Simulation summary

Compound	Space group	System	Functional	Remark	Electronic DOS in a window of about ±0.4 eV centered on the Fermi energy [states/eV per atom]
Ta10Nb3	P-1	-	GGA-PBEsol	-	1.320
Mg6La2Si3	P31m	neutral Mg vacancy (7-fold site), 66-atom host supercell	vdW-DF2	doubtful	0.312
monoclinic Nb6C5	-	Ag-for-Nb substitution (site 2 of 2), 1 in every 18 substituted	HSE	-	0.245
Mg2YPd3	P4/mmm	-	LDA	-	0.428
Nb2W2S7Se	P1	I substituting for S (site 6 of 7), 1 in 28	r2SCAN+D3(BJ)-ATM	-	0.419
Au4In10Bi	P-1	neutral B at an interstitial site, 30-atom host supercell	TASK	-	0.318
Pd12CuSb3	P4/mmm	-	BEEF-vdW	-	0.529
Sn5Se6	C2/m	-	mBEEF	-	0.388
RuAgSn4	Fmmm	-	revTPSS	-	0.376
Zr3GeN2	P63/mmc	Nb-for-Zr substitution (3-fold site), 1 in every 18 substituted	r²SCAN	-	0.335
Ti2Nb2CN3	P4/mmm	neutral N-on-C antisite, 32-atom cell	GGA-PBEsol	-	0.436
Hf3CoSi3	C2/m	As-for-Si substitution (next to 3 Co, 5 Hf and 1 Si), 1 in every 18 substituted	r²SCAN	-	0.470